Calculated properties

With PBEsol, we obtain for layered hexagonal (held flat) AlN with In on 16.7% of the cation sites (stress-free, one quasi-random Al40In8N48 cell) (remark: the same calculation in HSE06 missed its lab check) a calculated band gap (counting any defect levels) of 2.18 eV. Calculations on ZrO2 (Pca2₁) doped with Si at 6.25% of the cation sublattice (clamped to the polar phase's (111) plane at -1% biaxial strain, in its own lowest orientation, one quasi-random Zr30Si2O64 cell) with HSE06 on r2SCAN+rVV10 geometries (remark: not checked against measurements) yield a calculated band gap (counting any defect levels) of 5.46 eV.